[HSE] Cu3O2F2 [P21/c] (remark: doubtful: two programs disagree under PBEsol): magnetic moment = 0.4 Bohr magnetons per atom
[r²SCAN] PuTe₂ [P4/nmm]: magnetic moment = 1.7 Bohr magnetons per atom
[r²SCAN] V₂AlFe₅ [C222] (remark: doubtful): magnetic moment = 1.0 Bohr magnetons per atom
[LDA (VWN)+U] MnPtSe₂S₂ [P2/m] (remark: not the ground state): magnetic moment = 0.5 Bohr magnetons per atom
[rMS-RPBEl] CrAl12 [Im-3], (001) surface, 3.7 Å film (remark: doubtful): magnetic moment = 0.3 Bohr magnetons per atom
[GGA-PBEsol] SrRuSi₂, (010) surface slab, roughly 8 angstroms thick, using the ordered phase's crystallographic axes, outermost ruthenium atoms replaced by iron: magnetic moment = 0.2 Bohr magnetons per atom
[r2SCAN+D4] (112̄0)-oriented SrCuO₆I surface [P312], slab thickness = 5.1 Å: magnetic moment = 0.0 Bohr magnetons per atom
[GGA-PBEsol] MnFe₃Ni₈ [Fmmm]: magnetic moment = 1.3 Bohr magnetons per atom
[HSE] U₂OsAl₃ [P6₃/mmc]: magnetic moment = 0.9 Bohr magnetons per atom
[r²SCAN] (112̄0)-oriented GdPtP surface [P6̄m2], slab thickness = 8.2 Å: magnetic moment = 2.4 Bohr magnetons per atom
[OFR2] MnCo₂Zn [Fm3̄m]: magnetic moment = 0.8 Bohr magnetons per atom
[HSE] Er2Si2O7 [C2/m], (110) surface, 5.3 Å film: magnetic moment = 0.5 Bohr magnetons per atom
[OFR2] HoB₁₂ [Fm3̄m]: magnetic moment = 0.3 Bohr magnetons per atom
[PBEsol+SOC] (101̄0)-oriented Fe₃Sn surface [P6₃/mmc], slab thickness = 4.6 Å: magnetic moment = 1.8 Bohr magnetons per atom
[LDA+U] FePd₂O₆ [P3̄1m], isolated sheet, 2-layer: magnetic moment = 0.2 Bohr magnetons per atom
[HSE] Zr₂Fe₃Si [P6₃/mmc]: magnetic moment = 0.9 Bohr magnetons per atom